Simulation summary

Q: What does r2SCAN+rVV10 give for the reaction PH2C(CH3)3(g) → PHC(CH3)3* + H* (dissociative adsorption) at two bonded surface atoms (bare Si and bare Si) on otherwise H-saturated Si(110) (1.25 nm² cell)?
A: The P-Si distance at the transition state (a bond that the reaction forms) is 2.29 Å, the H-Si distance at the transition state (a bond that the reaction forms) is 1.94 Å, the P-H distance at the transition state (a bond that the reaction breaks) is 1.62 Å and the lower bound on the transition state's imaginary frequency is 807 cm-1.